Simulation summary

Compound  Space group  Method  Bulk modulus [GPa]
Co1 Fe3 Ni3 Pd1  Imm2  SevenNet-l3i5 (machine-learned potential)  172